Calculated properties

TlTiO(PO4) in Pna21 by HSE06 => calculated lowest direct bandgap 4.11 eV
B1 rubidium fluoride, with r2SCAN cell and atomic positions by PBEsol-1/2 => calculated lowest direct bandgap 9.36 eV; vs lab value: band gap = 10.3 eV (NaCl structure)